First-principles data

* Th2Hg (No. 140): DFT-PBEsol resistivity at 300 K of a square wire 8 nm wide 36.8 μΩ cm
* ThAuGe (No. 156): DFT-PBEsol resistivity at 300 K of a square wire 8 nm wide 69.5 μΩ cm
* NaSn2As2 (R-3m): DFT-PBEsol resistivity at 300 K of a square wire 8 nm wide 104.9 μΩ cm
* LiCa2Pt2 (No. 71): DFT-PBEsol resistivity at 300 K of a square wire 8 nm wide 12.0 μΩ cm